Computed values

r2SCAN+rVV10 predicts that a zero-bias MIM junction of FE Hf0.5Zr0.5O2(001) (Pca2_1) with Mo(110) on both sides (8 cation planes thick, ordered alloy, bcc Mo strained to fit the film, single domain, polarization counted from cubic fluorite, with Ge in place of all the outermost cations at its top interface, polarized away from the top interface, at the interface that the polarization points away from) (remark: not checked against measurements; an interface reacted; the film became distorted at an interface; the film reconstructed here) has an interfacial O–Mo contact density (O in the film, Mo in the electrode) of 22.7 per nm², a minimum d(O–Mo) across the interface (film O, electrode Mo) of 1.98 Å, an interatomic distance averaged over O(film)···Mo(electrode) contacts of 2.07 Å, an interfacial Ge–Mo contact density (Ge in the film, Mo in the electrode) of 16.4 per nm², a minimum d(Ge–Mo) across the interface (film Ge, electrode Mo) of 2.58 Å and an interatomic distance averaged over Ge(film)···Mo(electrode) contacts of 2.91 Å.